Simulation summary

At the r2SCAN + Kubo-Greenwood on PBEsol geometries level, amorphous Co50Ta50 (melt-quenched, begun with parallel moments, atoms at rest, two spin channels in parallel) (remark: the same calculation in PBEsol missed its lab check on glasses; spin mixing could raise it; some moments ended antiparallel, which may not be the lowest order; this functional tends to overestimate metals' moments; a learned potential made the glass) shows a ρ$_{res}$ of 163 μΩ cm.

At the r2SCAN + Kubo-Greenwood on PBEsol geometries level, a-Ru$_{24}$W$_{36}$N$_{40}$ (liquid-quenched, without atomic vibrations) (remark: this method missed its lab check on glasses; a learned potential made the glass) shows a ρ$_{res}$ of 238 μΩ cm.

According to LDA + Kubo-Greenwood on PBEsol geometries, randomly distributed Ru_Al substitutional defects in cubic Al (Fm$\bar{3}$m) (5.8 defects per 100 lattice sites, static lattice, directionally averaged) has a ρ$_0$ of 32.1 μΩ cm and a ρ$_{res}$/c (c = defect concentration) of 5.6 μΩ cm per % of sites.

At the LDA + Kubo-Greenwood on PBEsol geometries level, a-Ru$_{36}$Mo$_{54}$N$_{10}$ (liquid-quenched, without atomic vibrations) (remark: the same calculation in r2SCAN missed its lab check on glasses; a learned potential made the glass) shows a ρ$_{res}$ of 111 μΩ cm.

At the r2SCAN + Kubo-Greenwood on PBEsol geometries level, randomly placed Zr atoms on Si sites in Zr2Si (I4/mcm) (6.2 per 100 lattice sites, or 19% of the Si sites, atoms at rest, averaged over directions) shows a ρ$_0$ of 184 μΩ cm and a ρ$_{res}$/c (c = defect concentration) of 30 μΩ cm per % of sites.

According to r2SCAN + Kubo-Greenwood on PBEsol geometries, randomly distributed Ag_Co substitutional defects in cubic cobalt silicide CoSi$_2$ (Fm$\bar{3}$m) (12.1 defects per 100 lattice sites, i.e. 36% of the Co sublattice, static lattice, directionally averaged) has a ρ$_0$ of 42.8 μΩ cm and a ρ$_{res}$/c (c = defect concentration) of 3.5 μΩ cm per % of sites.

At the LDA + Kubo-Greenwood on PBEsol geometries level, randomly distributed F_N substitutional defects in cubic hafnium nitride HfN (Fm$\bar{3}$m) (2.9 defects per 100 lattice sites, i.e. 6% of the N sublattice, static lattice, directionally averaged) shows a ρ$_0$ of 28.2 μΩ cm and a ρ$_{res}$/c (c = defect concentration) of 9.8 μΩ cm per % of sites.

According to LDA + Kubo-Greenwood on PBEsol geometries, a-Ni$_3$Al (melt-quenched, FM starting moments, ions held fixed, spin-resolved conductivities summed) (remark: the same calculation in PBEsol missed its lab check on glasses; spin mixing could raise it; a learned potential made the glass) has a ρ$_{res}$ of 79.5 μΩ cm.

At the PBEsol + Kubo-Greenwood level, F randomly substituted for Ru in cubic ruthenium monosilicide (Pm-3m) (concentration 12% on the ruthenium sublattice, 6.1 per 100 sites overall, frozen ions, orientationally averaged) (remark: many defects may have changed form on relaxing) shows a ρ$_0$ of 85.4 μΩ cm and a ρ$_{res}$/c (c = defect concentration) of 14 μΩ cm per % of sites.

According to PBEsol + Kubo-Greenwood, randomly placed Co vacancies in Co2Si (Pnma) (3.1 per 100 lattice sites, or 5% of the Co sites, begun with parallel moments, atoms at rest, averaged over directions, two spin channels in parallel) (remark: may be somewhat high, as the method gives the perfect crystal a resistivity too; spin mixing could raise it; unreliable and perhaps mostly an artifact, as the method gives even the perfect crystal a sizable resistivity; the host has few or slow carriers, so it may be off severalfold; functionals differ widely on it; any ferromagnetism of this host is weak, and may not be real) has a ρ$_0$ of 110 μΩ cm and a ρ$_{res}$/c (c = defect concentration) of 35 μΩ cm per % of sites.

According to r2SCAN + Kubo-Greenwood on PBEsol geometries, randomly distributed Ar_Cu substitutional defects in cubic Cu (Fm$\bar{3}$m) (5.8 defects per 100 lattice sites, static lattice, directionally averaged) (remark: the lattice partly rebuilt itself on relaxing; a cell changed shape, which a film might not allow) has a ρ$_0$ of 31.8 μΩ cm and a ρ$_{res}$/c (c = defect concentration) of 5.5 μΩ cm per % of sites.

At the r2SCAN + Kubo-Greenwood on PBEsol geometries level, amorphous Rh65Ta35 (melt-quenched, atoms at rest) (remark: this method missed its lab check on glasses; a learned potential made the glass) shows a ρ$_{res}$ of 170 μΩ cm.

According to r2SCAN + Kubo-Greenwood on PBEsol geometries, randomly placed F atoms on Si sites in ZrSi2 (Cmcm) (5.9 per 100 lattice sites, or 9% of the Si sites, atoms at rest, averaged over directions) (remark: many defects may have changed form on relaxing) has a ρ$_0$ of 224 μΩ cm and a ρ$_{res}$/c (c = defect concentration) of 38 μΩ cm per % of sites.

At the PBEsol + Kubo-Greenwood level, randomly placed Mo atoms on Ir sites in Ir (Fm-3m) (2.9 per 100 lattice sites, atoms at rest, averaged over directions) (remark: spin-orbit coupling, which is left out, would probably raise it) shows a ρ$_0$ of 5.0 μΩ cm and a ρ$_{res}$/c (c = defect concentration) of 1.7 μΩ cm per % of sites.

At the LDA + Kubo-Greenwood on PBEsol geometries level, randomly distributed Ru_Al substitutional defects in cubic RuAl intermetallic (Pm$\bar{3}$m) (defects on 6.1 out of 100 sites in the crystal or 12% of aluminum positions, ferromagnetic start, no atomic motion, orientational average, majority and minority spins conducting in parallel) (remark: spin mixing could raise it) shows a ρ$_0$ of 48.9 μΩ cm and a ρ$_{res}$/c (c = defect concentration) of 8.0 μΩ cm per % of sites.

At the r2SCAN + Kubo-Greenwood on PBEsol geometries level, randomly distributed Y_Si substitutional defects in orthorhombic yttrium silicide YSi (Cmcm) (6.2 defects per 100 lattice sites, i.e. 12% of the Si sublattice, static lattice, directionally averaged) shows a ρ$_0$ of 184 μΩ cm and a ρ$_{res}$/c (c = defect concentration) of 29 μΩ cm per % of sites.

At the r2SCAN + Kubo-Greenwood on PBEsol geometries level, randomly placed Pd atoms on Al sites in Al3Sc (Pm-3m) (12.0 per 100 lattice sites, or 16% of the Al sites, atoms at rest, averaged over directions) shows a ρ$_0$ of 94.8 μΩ cm and a ρ$_{res}$/c (c = defect concentration) of 7.9 μΩ cm per % of sites.

According to r2SCAN + Kubo-Greenwood on PBEsol geometries, randomly distributed Hf_Ta substitutional defects in cubic Ta (Im$\bar{3}$m) (12.0 defects per 100 lattice sites, static lattice, directionally averaged) has a ρ$_0$ of 11.5 μΩ cm and a ρ$_{res}$/c (c = defect concentration) of 0.96 μΩ cm per % of sites.

At the PBEsol + Kubo-Greenwood level, randomly distributed Cu_Ta substitutional defects in cubic tantalum carbide TaC (Fm$\bar{3}$m) (2.9 defects per 100 lattice sites, i.e. 6% of the Ta sublattice, static lattice, directionally averaged) shows a ρ$_0$ of 32.9 μΩ cm and a ρ$_{res}$/c (c = defect concentration) of 11 μΩ cm per % of sites.

At the LDA + Kubo-Greenwood on PBEsol geometries level, randomly distributed Br_Ru substitutional defects in hexagonal Ru (P6$_3$/mmc) (3.1 defects per 100 lattice sites, static lattice, directionally averaged) shows a ρ$_0$ of 30.3 μΩ cm and a ρ$_{res}$/c (c = defect concentration) of 9.7 μΩ cm per % of sites.

According to PBEsol + Kubo-Greenwood, a random distribution of silicon vacancies in hexagonal titanium silicide Ti$_5$Si$_3$ (P6$_3$/mcm) (defects on 6.2 out of 100 sites in the crystal or 17% of silicon positions, ferromagnetic start, no atomic motion, orientational average, majority and minority spins conducting in parallel) (remark: spin mixing could raise it; may be somewhat high, as the method gives the perfect crystal a resistivity too; the host has few or slow carriers, so it may be off severalfold; relaxed without spin) has a ρ$_0$ of 141 μΩ cm and a ρ$_{res}$/c (c = defect concentration) of 23 μΩ cm per % of sites.

According to LDA + Kubo-Greenwood on PBEsol geometries, randomly distributed In_Al substitutional defects in tetragonal CuAl$_2$ intermetallic (I4/mcm) (24.8 defects per 100 lattice sites, i.e. 37% of the Al sublattice, static lattice, directionally averaged) has a ρ$_0$ of 5.2 μΩ cm and a ρ$_{res}$/c (c = defect concentration) of 0.21 μΩ cm per % of sites.

At the r2SCAN + Kubo-Greenwood on PBEsol geometries level, randomly placed Rh atoms on W sites in W (Im-3m) (3.0 per 100 lattice sites, atoms at rest, averaged over directions) shows a ρ$_0$ of 19.8 μΩ cm and a ρ$_{res}$/c (c = defect concentration) of 6.6 μΩ cm per % of sites.

At the LDA + Kubo-Greenwood on PBEsol geometries level, randomly placed N atoms on Si sites in TiSi (Pnma) (6.2 per 100 lattice sites, or 12% of the Si sites, atoms at rest, averaged over directions) (remark: may be somewhat high, as the method gives the perfect crystal a resistivity too; the host has few or slow carriers, so it may be off severalfold; many defects may have changed form on relaxing) shows a ρ$_0$ of 192 μΩ cm and a ρ$_{res}$/c (c = defect concentration) of 31 μΩ cm per % of sites.

According to r2SCAN + Kubo-Greenwood on PBEsol geometries, a-PtAl$_2$ (liquid-quenched, without atomic vibrations) (remark: this method missed its lab check on glasses; a learned potential made the glass) has a ρ$_{res}$ of 163 μΩ cm.

At the LDA + Kubo-Greenwood on PBEsol geometries level, C atoms randomly occupying interstitial sites in cubic cobalt silicide CoSi (P2$_1$3) (3.1 for every 100 sites of the host lattice, starting from ferromagnetic order, stationary atoms, mean over transport directions, conductivities of both spins summed) (remark: not checked against measurements; spin mixing could raise it; unreliable and perhaps mostly an artifact, as the method gives even the perfect crystal a sizable resistivity; the host has few or slow carriers, so it may be off severalfold; the interstitials may not be on their most stable site; another site could change it twofold or more) shows a ρ$_0$ of 395 μΩ cm and a ρ$_{res}$/c (c = defect concentration) of 130 μΩ cm per % of sites.

According to r2SCAN + Kubo-Greenwood on PBEsol geometries, randomly placed Sb atoms on Al sites in NiAl (Pm-3m) (11.8 per 100 lattice sites, or 24% of the Al sites, atoms at rest, averaged over directions) (remark: a cell changed shape, which a film might not allow) has a ρ$_0$ of 32.8 μΩ cm and a ρ$_{res}$/c (c = defect concentration) of 2.8 μΩ cm per % of sites.

At the LDA + Kubo-Greenwood on PBEsol geometries level, randomly distributed Zn_Rh substitutional defects in cubic Rh (Fm$\bar{3}$m) (12.0 defects per 100 lattice sites, static lattice, directionally averaged) shows a ρ$_0$ of 36.9 μΩ cm and a ρ$_{res}$/c (c = defect concentration) of 3.1 μΩ cm per % of sites.